crystal, symmetry, system, functional, remark, result, lab value
SrCaLaBiO6, P21, -, r²SCAN+rVV10, -, net magnetic moment μ 0.00 Bohr magnetons per atom, -
Cd2SeTe2Zn, Cm, temperature: 300, HSE06 hybrid DFT, -, HSE06 κph(300 K) along the crystallographic c axis from the Peierls–Boltzmann equation 5.17 W/(m K), -
CsH3Mn, P63/mmc, -, r²SCAN with independent particles and HSE06's gap, -, spread of the absorption onset energy E_onset between polarisations 0.24 eV; independent-particle electronic dielectric constant 3.62; maximum theoretical power conversion efficiency (PCE) of a solar absorber layer 30 nm thick 2.3 %; absorption coefficient at 589 nm 0.00 per μm, -
GeRuSm, P4/nmm, -, r²SCAN with the coupling to phonons, -, "r2SCAN electronic specific heat coefficient γ, including any spin-orbit correction 7.04 mJ/(mol K²)", -
SrSn3S4, R-3m, -, BSE on r²SCAN, -, X-ray linear dichroism (XLD) at the sulfur K edge 0.09 Mb; Bethe-Salpeter exciton binding energy Eb of the first S 1s absorption peak -1.6 eV, -
rhombohedral BaO3Ti, -, -, r2SCAN meta-GGA, -, shear elastic modulus 52 GPa; Young's modulus E 137 GPa, "BaO3Ti (P4mm): shear modulus = 38 GPa (ceramic, 298 K, about 99% dense, ultrasonic), Young's modulus = 110 GPa (ceramic, poled)"
AsSc3Te3 (001), P21/m, -, r2SCAN meta-GGA, -, vacuum work function 5.05 eV, -
Ni3(AsO4)2, Cmce, -, Boltzmann equation in r²SCAN+U, -, κC/(κP + κC) at T = 300 K (r2SCAN+U phonon BTE) 2.95 %; mean relative phonon linewidth at 300 K (r2SCAN+U) 1.3 %, -
Hf2Hg, I4/mmm, -, r2SCAN meta-GGA, -, net magnetic moment μ 0.00 Bohr magnetons per atom, -
Bi2ClNdO4, P4/mmm, -, Boltzmann equation in the hybrid HSE06, -, "relative coherence contribution to the lattice thermal conductivity at 300 K (HSE06) 5.14 %; κL,max/κL,min at 300 K (HSE06, BTE) 8.50; lowest principal lattice thermal conductivity (LTC) at 300 K from an HSE06 phonon BTE calculation 0.77 W/(m K); HSE06 average phonon linewidth-to-frequency ratio at 300 K 3.7 %; HSE06-BTE ⟨κl⟩ at 300 K 4.61 W/(m K)", -
KNbNd2O6, P21/c, -, HSE06 hybrid DFT, 4f levels left out, calculated band gap Eg 5.16 eV, -
Li4Ni3O16Ti5, Cm, -, r²SCAN+U, without LO-TO splitting, highest optical phonon frequency at Γ 787 1/cm, -
BeO4Zn3, I-42m, "light: 220, lifetime: 1, gap: HSE06, bands: semilocal", "a photovoltaic cell's simulation (drift-diffusion, with HSE06's gap and AMSET on r²SCAN's bands)", -, "optical-to-electrical conversion efficiency under 220 nm laser irradiation 47.2 %; Voc under 220 nm laser irradiation 2.90 V; zero-bias spectral responsivity (SR) at a laser wavelength of 220 nm 177 mA/W; FF (laser, λ = 220 nm) 92 %", -
AgBiPd3 (11-3), P21/m, -, DFT (PBEsol), -, vacuum work function 4.66 eV, -
Sb8Se3, R-3m, -, r²SCAN+rVV10, -, B0 38 GPa, -
Y3Co8Sn4, P63mc, -, r2SCAN meta-GGA, -, ρ 7.86 g/cc; decomposition energy (negative if stable) 83 meV/atom; cohesive energy of the solid 4.49 eV/atom; density of states at the Fermi level 0.56 per eV per atom, -
antiperovskite CSnY3, -, -, r2SCAN meta-GGA, -, atomic volume 23.3 Å^3/atom, -
CuGaMg2Te4, I-42m, -, r2SCAN meta-GGA, -, shear elastic modulus 18 GPa; Young's modulus E 48 GPa, -
B2HfNi2, I4/mmm, -, r2SCAN meta-GGA, -, net magnetic moment μ 0.00 Bohr magnetons per atom, -
ordered Ga0.5Al0.5N, Pna21, temperature: 300, r2SCAN meta-GGA, -, "largest eigenvalue of κ_lat (r2SCAN, phonon BTE, T = 300 K) 110.67 W/(m K); lattice contribution to the thermal conductivity at 300 K (directional average, single isotope per element, r2SCAN + BTE) 114.69 W/(m K); four-phonon scattering fraction for heat-carrying modes at 300 K from the Boltzmann transport equation with r2SCAN 2.0 %; phonon mean free path at 50% cumulative lattice thermal conductivity at 300 K (BTE, r2SCAN) 846.3 nm; a-axis lattice thermal conductivity at 300 K (r2SCAN, phonon BTE) 109.41 W/(m K); lattice contribution to the thermal conductivity along b at 300 K (Boltzmann transport, r2SCAN meta-GGA) 110.48 W/(m K)", -
Ti3CN2, Immm, -, "r²SCAN+DMFT at 600 K with no U on the anions, paramagnetic, from the conductivity under 0.5 eV", -, plasma energy from the DMFT conductivity integrated up to 0.5 eV 6.16 eV, -
InGa3O6, R3, "temperature: 900, bands: hse06, carriers: electrons, doping: 19", "AMSET without the carriers' screening of phonons (r²SCAN's bands fitted to HSE06's, with spin-orbit coupling)", -, "n-type carrier mobility at 900 K computed with AMSET 23 cm²/(V s); AMSET electron mobility along the second-best axis at 900 K 24 cm²/(V s); POP share of the total electron scattering rate at 900 K (pure crystal) 97 %; electron POP scattering rate at 900 K (undoped crystal) 281.6 per ps; electron mobility at n = 10¹⁹ cm⁻³ and 900 K (AMSET) 20 cm²/(V s); electron conductivity σn at 900 K (10¹⁹ electrons/cm³, AMSET) 32 S/cm", -
CoRu3, Pm-3m, -, "r²SCAN+DMFT at 600 K with a fixed double counting, paramagnetic, with an assumed rate for phonons", with mostly assumed scattering, electrical resistivity at 600 K from dynamical mean-field theory 10 micro-ohm cm; DFT+DMFT thermopower S(600 K) 1.2 uV/K, -
C2GaV3, P63/mmc, -, r2SCAN meta-GGA, -, atomic volume 10.8 Å^3/atom, -
AlMoO3 (110), C2/c, -, r²SCAN+U, -, surface formation energy 1.38 J/m^2, -
Cu2SSe2Si, Cmc21, -, B3LYP, without LO-TO splitting, highest optical phonon frequency at Γ 438 1/cm, -
CdO6Pt3, Cmmm, temperature: 300, Boltzmann equation in the hybrid HSE06, -, "HSE06-BTE ⟨κl⟩ at 300 K 44.35 W/(m K); lowest principal lattice thermal conductivity (LTC) at 300 K from an HSE06 phonon BTE calculation 33.39 W/(m K); κL,max/κL,min at 300 K (HSE06, BTE) 1.72; mean relative phonon linewidth at 300 K (BTE, HSE06) 0.46 %; coherence fraction κC/κL at 300 K (HSE06, BTE) 0.31 %", -
alpha-BaCr2O7, -, -, r²SCAN+U, -, ρ 3.66 g/cc; decomposition energy (negative if stable) 10 meV/atom, -
Nb5RhTa6, Immm, -, DFT (PBEsol), -, net magnetic moment μ 0.00 Bohr magnetons per atom, -
Sc3Te2Se2, C2/m, -, "Eliashberg theory (on r²SCAN's linear response, with PBEsol's spin-orbit correction)", -, "r2SCAN electronic specific heat coefficient γ, including any spin-orbit correction 9.47 mJ/(mol K²); r2SCAN superconducting critical temperature from the anisotropic Eliashberg equations with any spin–orbit coupling (SOC) correction applied 0.0 K; electron-phonon coupling constant λ 0.30; superconducting critical temperature Tc from the isotropic Eliashberg equations 0.0 K; λ⟨ω²⟩ (r2SCAN, with any SOC correction) 108 meV²; r2SCAN logarithmically averaged phonon energy ħω_log, with the spin-orbit coupling correction if any 16.0 meV", -
Pu2C3-type C3Th2, -, -, r2SCAN meta-GGA, -, enthalpy of formation -0.38 eV/atom, -
LaAsP4, P21/m, -, r2SCAN meta-GGA, -, "largest eigenvalue of κ_lat (r2SCAN, phonon BTE, T = 300 K) 5.51 W/(m K)", -